{"compound": "α-cristobalite SiO2(101) with 4.9 single silanols per nm²", "system": "reaction O-SiCl3* + H2O → O-SiCl2(OH)* + HCl (co-reactant's ligand exchange; following O-H* + SiCl4 → O-SiCl3* + HCl; the grafted Si is bonded to one O of the surface), 1.63 nm² cell", "method": "transition-state theory on RPBE//r2SCAN+rVV10", "remark": "r2SCAN+rVV10 missed its lab check on barriers; a higher saddle may lie on the way", "log10 of the rate of crossing the barrier in s⁻¹ (from the gas at 1 Torr, per free site, 100 °C)": -9.4, "log10 of the rate of crossing the barrier in s⁻¹ (from the gas at 1 Torr, per free site, 200 °C)": -7.3, "log10 of the rate of crossing the barrier in s⁻¹ (from the gas at 1 Torr, per free site, 300 °C)": -6.0, "log10 of the rate of crossing the barrier in s⁻¹ (from the gas at 1 Torr, per free site, 400 °C)": -5.1, "log10 of the rate constant of crossing the barrier in s⁻¹ (from the adsorbed state, 100 °C)": -2.9, "log10 of the rate constant of crossing the barrier in s⁻¹ (from the adsorbed state, 200 °C)": 0.0}
{"compound": "AlH(CH3)2 + CH3OH → AlH(CH3O)(CH3) + CH4 (gas-phase protonolysis)", "method": "transition-state theory with Eckart tunneling on PBE0-D3(BJ)//ωB97X-D3(BJ)", "remark": "the same calculation in ωB97M-V missed its lab check on rates; overstated, as the saddle lies below the reactants", "log10 of the rate constant in cm³ molecule⁻¹ s⁻¹ (100 °C, high-pressure limit)": -11.0, "log10 of the rate constant in cm³ molecule⁻¹ s⁻¹ (200 °C, high-pressure limit)": -11.6, "log10 of the rate constant in cm³ molecule⁻¹ s⁻¹ (300 °C, high-pressure limit)": -12.0, "log10 of the rate constant in cm³ molecule⁻¹ s⁻¹ (400 °C, high-pressure limit)": -12.3}
{"compound": "a-InGaZnO4 model prepared by cooling at 3 K/ps", "system": "O atom (bonded to 3 In and 1 Ga; 2.88 Å from the defect) at an O vacancy holding one H (charge -1; as H on metal; the missing O was bonded to 3 Ga; nearest metals Ga at 1.9 Å, Ga at 2.4 Å, Ga at 2.5 Å, Ga at 2.7 Å and Zn at 3.4 Å)", "method": "r2SCAN", "remark": "not checked against measurements; a learned potential made the glass; it may ionize in a larger cell; metals trap two of the electrons, and in HSE06 such forms are almost never as stable as charge +1; without the cell's charged background, about 0.2 eV higher per unit of positive charge; with the core hole its sign may differ", "initial-state O 1s binding-energy shift (relative to its element's mean in the defect-free film) [eV]": 0.71, "initial-state O 1s binding-energy shift (relative to the same atom without the defect) [eV]": -0.16}
{"compound": "B-substituted wurtzite Al0.67Sc0.33N (8.33% cation-site substitution)", "system": "(0001) film, -2% biaxial strain, Al28Sc16B4N48 SQS cell, homogeneous polarization switching via the h-BN-like structure", "method": "r2SCAN", "spontaneous polarization (half the charge switched along c) [μC/cm²]": 112.3}
{"compound": "the reaction CH3CHCH3* → CH3CCH3* + H* on Si-terminated tetragonal WSi2(112)", "method": "harmonic transition-state theory on rev-vdW-DF2", "remark": "this method missed its lab check on barriers; the barrier may be too low, as DFT didn't follow the whole path", "log10 of the forward rate constant in s⁻¹ (200 °C)": -3.1, "log10 of the forward rate constant in s⁻¹ (300 °C)": -0.4, "log10 of the forward rate constant in s⁻¹ (400 °C)": 1.5, "log10 of the backward rate constant in s⁻¹ (300 °C, per site at unit coverages)": 4.2}
{"compound": "single O atom adsorbed on a free-standing 2H-MoS2 monolayer at +2% biaxial strain", "method": "HSE06", "most stable charge with Fermi level in mid gap [e]": 0.00, "only stable charge [e]": 0.00}
{"compound": "corundum (aluminum oxide)", "system": "pair made of substitutional N on the O site and a vacancy on the Al sublattice, charge -3, spin 1/2, about C1 symmetry, nucleus: Al with 6 O at 1.91 to 1.92 Å, part of the defect, 3.71 Å from the atom with the most spin", "method": "HSE06", "quadrupole coupling eQVzz/h of ²⁷Al [MHz]": 3.88, "field-gradient asymmetry η": 0.10, "net spin on the atom (in its Voronoi cell) [electrons]": 0.000}
{"compound": "gas-phase dissociative ionization e⁻ + Sb(SiMe3)3 → Sb(SiMe3)2⁺ + SiMe3 + 2 e⁻", "method": "ωB97M-V//ωB97X-D3(BJ)", "remark": "not checked against measurements; a ground state's spin is unsure", "thermochemical threshold energy at 0 K [eV]": 9.91}
{"compound": "otherwise clean Si(001)-2×1, with one P atom as the first atom's partner in its dimer", "system": "reaction H* + H* → H2(g) (recombinative desorption) at neighbouring atoms of two dimers in one row (Si-H and Si-H), 2.36 nm² cell", "method": "HSE06-D3(BJ)//r2SCAN+rVV10", "remark": "r2SCAN+rVV10 missed its lab check on barriers; a bare dimer is flat rather than buckled in some state; its electronic state is in doubt", "activation barrier [eV]": 2.23, "reverse barrier (from the adsorbed products) [eV]": 0.14}
{"compound": "amorphous Ga2O3", "system": "Ga atom (neighbours O at 1.84, 1.85, 1.86 and 1.87 Å; nearest metal Ga at 2.93 Å; 2.75 Å from the defect) at interstitial H (charge 0; as H on metal; nearest metals Ga at 1.8 Å, Ga at 2.3 Å, Ga at 2.7 Å, Ga at 3.0 Å and Ga at 3.0 Å)", "method": "LAK on r2SCAN geometries", "remark": "a learned potential made the glass; this form is never the stable one in HSE06", "net s spin on the atom (in its PAW sphere) [electrons]": -0.004, "net p spin on the atom (in its PAW sphere) [electrons]": -0.005, "net d spin on the atom (in its PAW sphere) [electrons]": 0.002}
{"compound": "pristine tungsten (110) substrate", "system": "surface W atom (bonded to H and 10 W, and to S of the adsorbate; 0.1 Å above the adsorbate-free surface's top heavy atom) beside reacted PhSH (split into C6H5S (on W) and H (on W)), coverage 0.88 × 10¹⁴ cm⁻²", "method": "r2SCAN+rVV10", "remark": "other products may be lower", "bond length W-H [Å]": 2.01, "shortest bond length W-W [Å]": 2.72, "longest bond length W-W [Å]": 3.19, "bond length W-S (to the adsorbate) [Å]": 2.52}
{"compound": "Ir (iridium)", "space_group": "#225", "system": "(111)[11-2] shear with a fixed superimposed hydrostatic pressure of 4 GPa, other stresses relaxed to their hydrostatic values, stress and strain in excess of the hydrostatic preload", "method": "r2SCAN", "remark": "not checked against measurements; approximate; only a few wavevectors were tested", "true stress at the first instability (by a soft phonon) [GPa]": 19.1, "engineering shear strain at the first instability [%]": 11.1}
{"compound": "amorphous SiO2 on an amorphous InGaZnO4 substrate", "system": "Ga vacancy with added H (charge 0; 2.8 Å into the amorphous InGaZnO4 from the interface; nearest its centre are H at 0.6 Å, O at 1.4 Å and O at 1.9 Å) in a stack", "method": "PBEsol on HSE06 geometries", "remark": "atoms' shifts narrowly missed their lab check; one small model of the interface; includes a wider rearrangement of the stack", "initial-state O 1s binding-energy shift caused by the defect (one atom 3.5 Å from the defect's centre, the 2nd highest in value of 3 sorts there) [eV]": -0.15, "initial-state O 1s binding-energy shift caused by the defect (one atom 3.5 Å from the defect's centre, the highest in value of 3 sorts there) [eV]": 0.07, "initial-state O 1s binding-energy shift caused by the defect (one atom 3.6 Å from the defect's centre, the lower in value of 2 sorts there) [eV]": -0.35, "initial-state O 1s binding-energy shift caused by the defect (one atom 3.6 Å from the defect's centre, the higher in value of 2 sorts there) [eV]": 0.23, "initial-state Ga 2p binding-energy shift caused by the defect (one atom 3.7 Å from the defect's centre) [eV]": 0.04, "initial-state O 1s binding-energy shift caused by the defect (one atom 3.8 Å from the defect's centre) [eV]": 0.04}
{"compound": "the reaction H2O* + I* → HI* + OH* on Al-terminated Al3Ta(110)", "method": "optB88-vdW//rev-vdW-DF2", "remark": "not checked against measurements", "reaction energy (each species adsorbed separately) [eV]": 0.47}
{"compound": "gaseous SiH2(NsBu2)", "system": "name: (di-sec-butylamido)dihydridosilicon", "method": "ωB97M-V without VV10//ωB97X-D3(BJ)", "remark": "not checked against measurements", "mean static electronic polarizability [Å³]": 21.0}
{"compound": "fluorine-on-oxygen substitutional defect in amorphous indium-gallium-zinc oxide (In:Ga:Zn molar ratio of 3:2:1)", "system": "O site with bonds to Ga (1.86, 1.95 Å) and In (2.15 Å) before defect formation, εF at the CBM, μ = ½E(F2) and ½E(O2)", "method": "HSE06 (relaxed in HSE06)", "remark": "a learned potential made the glass; not checked against measurements; one site in one model", "formation energy (charge -1) [eV]": 0.81}
{"compound": "α-PbO2-type TiO2 with 1 Ba for Ti and 2 F for O in 8 formula units", "system": "lowest arrangement found, stress-free", "method": "HSE06 on r2SCAN+rVV10 geometries", "remark": "the same calculation in r2SCAN+rVV10 missed its lab check; the rutile cell is partly reconstructed; the α-PbO2-type cell is partly reconstructed; these methods wrongly put other TiO2 phases below rutile; the α-PbO2-type cell's phonons weren't tested", "energy relative to the rutile phase [meV per formula unit]": -36.8}
{"compound": "the gas-phase dissociative ionization e⁻ + Y(OH) → Y + OH⁺ + 2 e⁻", "method": "B2GP-PLYP-D3(BJ)//ωB97X-D3(BJ)", "remark": "not checked against measurements; an atom's spin-orbit lowering may be too small", "thermochemical threshold energy at 0 K [eV]": 18.60}
{"compound": "orthorhombic Pca2_1 ZrO2 with Y and Ga on 6.25% and 6.25% of the cation sites and compensating V_O on 3.12% of the O sites", "system": "zero stress, one Zr28Y2Ga2O62 special quasirandom structure (SQS)", "method": "r2SCAN+rVV10", "remark": "not checked against measurements", "computed band gap (counting any defect levels) [eV]": 4.02}
{"compound": "gaseous SiCl3(Me-amd)⁺", "system": "doublet, cation of: trichloro(N,N'-dimethylacetamidinato)silane", "method": "ωB97X-D3(BJ)", "smallest Cl-Si-N angle [degrees]": 87, "largest Cl-Si-N angle [degrees]": 158, "N-Si-N angle [degrees]": 62}
{"compound": "clean strained Si(001)-(2×1), ε∥ = −3.0%", "system": "reaction N (adatom) + Si (top layer) → N (top layer) + Si (adatom) (an adatom's exchange into the top layer), cell cross-section 2.22 nm² parallel to the surface", "method": "HSE06-D3(BJ)//r2SCAN+rVV10", "remark": "not checked against measurements", "reaction energy [eV]": 0.12}
{"compound": "H interstitial in 2:2:1 (In:Ga:Zn) amorphous In-Ga-Zn oxide", "system": "q = +1, H attached to an O that binds In at 2.16 Å, 2.24 Å and 2.30 Å, with the second-nearest O 1.54 Å from H", "method": "r2SCAN", "remark": "a learned potential made the glass; this method's wavenumbers just missed their lab check", "harmonic O-H stretch wavenumber [cm-1]": 2699, "O-H bond length [Å]": 1.020, "Bader charge of H [e]": 0.62}
{"compound": "amorphous In-Ga-Zn-O (In:Ga:Zn = 1:3:2)", "system": "O atom (bonded to 2 In and 2 Zn; 3.94 Å from the defect) at interstitial H (charge -1; as a hydroxyl; nearest metals Zn at 2.4 Å, Zn at 2.5 Å, Ga at 2.5 Å, Zn at 2.8 Å and In at 3.1 Å)", "method": "r2SCAN", "remark": "such values missed their lab check; a learned potential made the glass; metals trap two of the electrons, and in HSE06 such forms are almost never as stable as charge +1; includes a lasting rearrangement of the glass; the sign means little, as η is near 1", "quadrupole coupling C_Q of ¹⁷O [MHz]": -2.49, "field-gradient asymmetry η": 0.90}
{"compound": "antipolar o-Hf0.5Zr0.5O2 (Pbca) with uncompensated V_O on 1.56% of O sites", "system": "zero stress, one Hf16Zr16O63 special quasirandom structure (SQS)", "method": "LDA", "remark": "not checked against measurements", "computed band gap (counting any defect levels) [eV]": 1.38}